Simulation summary

According to LAK with a full core hole on r²SCAN geometries, an O atom (neighbours Zn at 1.86 Å (which has 4 O), Zn at 1.90 Å (4 O), Zn at 1.90 Å (4 O)) in amorphous In-Zn-O with In:Zn = 1:2 (defect-free, quenched sample 6, 1 eV broadening, energy scale calibrated to ZnO's measured peak) (remark: not checked against measurements; a learned potential made the glass) has a peak cross-section of the O K-edge absorption (1st of 3 peaks) of 0.85 Mb, a peak cross-section of the O K-edge absorption (2nd of 3 peaks) of 0.74 Mb and a peak cross-section of the O K-edge absorption (3rd of 3 peaks) of 0.53 Mb.

According to r²SCAN with half a core hole, an O atom (neighbours Zn at 1.94 Å (which has 4 O), Zn at 2.05 Å (4 O), In at 2.07 Å (5 O), Zn at 2.13 Å (4 O); 1.94 Å from the defect) at an O vacancy (charge +2; the missing O was bonded to 1 In, 1 Ga and 1 Zn; nearest metals Zn at 1.9 Å, In at 2.2 Å, Zn at 2.5 Å, Ga at 3.1 Å and Zn at 3.4 Å) in a-InGaZnO$_4$ (cooling rate 270 K/ps) (1 eV broadening, energy scale calibrated to ZnO's measured peak) (remark: not checked against measurements; a learned potential made the glass; includes a lasting rearrangement of the glass) has a peak cross-section of the O K-edge absorption (1st of 4 peaks) of 1.16 Mb, a peak cross-section of the O K-edge absorption (2nd of 4 peaks) of 0.68 Mb, a peak cross-section of the O K-edge absorption (3rd of 4 peaks) of 0.73 Mb and a peak cross-section of the O K-edge absorption (4th of 4 peaks) of 0.56 Mb.

At the r²SCAN with a full core hole level, an O atom (neighbours Zn at 1.93 Å (which has 4 O), Zn at 1.98 Å (4 O), Zn at 1.99 Å (3 O), Zn at 2.23 Å (4 O); 3.94 Å from the defect) at an O vacancy (charge +2; the missing O was bonded to 4 Zn; nearest metals Zn at 2.0 Å, Zn at 2.2 Å, Zn at 2.6 Å, Zn at 2.9 Å and Zn at 3.3 Å) in amorphous Ga-Zn-O with Ga:Zn = 1:5 (1 eV broadening, energy scale calibrated to ZnO's measured peak) (remark: not checked against measurements; a learned potential made the glass) shows a peak cross-section of the O K-edge absorption (1st of 5 peaks) of 1.20 Mb, a peak cross-section of the O K-edge absorption (2nd of 5 peaks) of 0.68 Mb, a peak cross-section of the O K-edge absorption (3rd of 5 peaks) of 0.64 Mb, a peak cross-section of the O K-edge absorption (4th of 5 peaks) of 0.50 Mb and a peak cross-section of the O K-edge absorption (5th of 5 peaks) of 0.52 Mb.

According to r²SCAN with half a core hole, an O atom (neighbours Ga at 1.82 Å (which has 3 O), Ga at 1.89 Å (4 O), Zn at 1.93 Å (3 O); 2.92 Å from the defect) at an O vacancy (charge +2; the missing O was bonded to 2 Ga and 2 Zn; nearest metals Ga at 2.5 Å, Zn at 2.6 Å, Zn at 3.0 Å, Ga at 3.1 Å and Zn at 3.1 Å) in amorphous Ga-Zn oxide (Ga:Zn = 1:1) (1 eV broadening, energy scale calibrated to ZnO's measured peak) (remark: not checked against measurements; a learned potential made the glass) has a peak cross-section of the O K-edge absorption (1st of 2 peaks) of 1.19 Mb and a peak cross-section of the O K-edge absorption (2nd of 2 peaks) of 0.97 Mb.

At the LAK with a full core hole on r²SCAN geometries level, an O atom (neighbours Ga at 1.93 Å (which has 5 O), In at 2.12 Å (6 O), In at 2.23 Å (6 O), In at 2.26 Å (6 O)) in amorphous In-Ga oxide (In:Ga = 2:1) (defect-free, quenched sample 3, 1 eV broadening, energy scale calibrated to ZnO's measured peak) (remark: not checked against measurements; a learned potential made the glass) shows a peak cross-section of the O K-edge absorption (1st of 3 peaks) of 0.87 Mb, a peak cross-section of the O K-edge absorption (2nd of 3 peaks) of 0.94 Mb and a peak cross-section of the O K-edge absorption (3rd of 3 peaks) of 1.02 Mb.

At the r²SCAN with half a core hole level, an O atom (of a hydroxyl; neighbours Zn at 2.10 Å (which has 4 O), In at 2.18 Å (6 O), In at 2.35 Å (5 O); H at 0.996 Å; 1.0 Å from the defect) at interstitial H (charge +1; as a hydroxyl; nearest metals Zn at 2.2 Å, Zn at 2.5 Å, In at 2.6 Å, In at 2.8 Å and In at 2.8 Å) in a-InGaZnO (In:Ga:Zn = 1:1:2) (1 eV broadening, energy scale calibrated to ZnO's measured peak) (remark: not checked against measurements; a learned potential made the glass) shows a peak cross-section of the O K-edge absorption (the only peak) of 1.52 Mb.

At the r²SCAN with half a core hole level, an O atom (neighbours Ga at 1.84 Å (which has 4 O), Ga at 1.85 Å (5 O), Zn at 2.09 Å (4 O)) in amorphous Ga-Zn-O with Ga:Zn = 2:1 (defect-free, quenched sample 4, 1 eV broadening, energy scale calibrated to ZnO's measured peak) (remark: not checked against measurements; a learned potential made the glass) shows a peak cross-section of the O K-edge absorption (1st of 3 peaks) of 1.19 Mb, a peak cross-section of the O K-edge absorption (2nd of 3 peaks) of 0.99 Mb and a peak cross-section of the O K-edge absorption (3rd of 3 peaks) of 0.53 Mb.